Simulation summary

Formula & Symmetry & Case & Theory & Remark & eQV_zz/h at the ⁷⁵As nucleus [MHz] & ∫(ρ↑ − ρ↓) dV over the atom's Voronoi cell [electrons] \\
\hline
zinc-blende GaAs & F-43m & Be on Ga's site next to O on As's site, charge -1, spin 1/2, about Cs symmetry, nucleus: As with 4 Ga at 2.44 to 2.46 Å, 2.46 Å from the atom with the most spin & PBEsol on HSE06 geometries & this charge is never the stable one & 23.0 & 0.055 \\